{"formula": "Hg2Zn8S2Te3Se5", "sg": "C2", "xc": "HSE06", "remark": "doubtful: it includes the strain energy of another functional's geometry", "enthalpy of mixing ΔH_mix from the I-4m2 end members HgZn₄SSe₄ and HgZn₄STe₄ [meV per atom]": 12.86}